Computed values

* Br solute at the Σ5(310)[001] STGB in fcc Cu, optimal segregation site, A = 0.81 nm² per solute atom: r²SCAN shortest Br-Cu distance from the solute 2.33 Å, Bader charge of the Br solute -0.48 e, Voronoi volume of the Br solute 14.7 Å³